Simulation summary

According to HSE06 on r2SCAN geometries, a Ga atom (bonded to 4 O; 2.32 Å from the defect) at an O vacancy holding two H (charge +2; as one H on metal and a hydroxyl; the missing O was bonded to 3 In and 1 Ga; nearest metals In at 2.1 Å, In at 2.2 Å, Ga at 2.3 Å, In at 2.4 Å and Ga at 3.4 Å) in amorphous InGaZnO4 (a-InGaZnO4) (remark: such values missed their lab check; a learned potential made the glass) has a ⁷¹Ga quadrupole coupling constant (C_Q) of -24.0 MHz.
At the r2SCAN meta-GGA level, a Ga atom (bonded to 5 O at 1.85 to 2.09 Å) (the higher in coupling of 2 such) in amorphous In-Ga-Zn oxide (In:Ga:Zn = 1:2:1) (defect-free, quenched sample 2) (remark: such values missed their lab check; a learned potential made the glass) shows a ⁷¹Ga quadrupole coupling constant (C_Q) of 12.7 MHz and an EFG asymmetry parameter η of 0.47.
According to r2SCAN meta-GGA, a Ga atom (bonded to 4 O at 1.83 to 1.88 Å) (the 2nd highest in coupling of 3 such) in amorphous gallium-zinc oxide (1:2 Ga:Zn) (defect-free quenched configuration #2) (remark: such values missed their lab check; a learned potential made the glass; the sign means little, as η is near 1) has a ⁷¹Ga quadrupole coupling constant (C_Q) of 13.1 MHz and an EFG asymmetry parameter η of 0.95.
According to LAK on r2SCAN geometries, a Ga atom (bonded to 5 O at 1.83 to 2.19 Å) in amorphous In-Ga oxide (In:Ga = 1:2) (defect-free, quenched sample 1) (remark: such values missed their lab check; a learned potential made the glass) has a ⁷¹Ga quadrupole coupling constant (C_Q) of 14.2 MHz.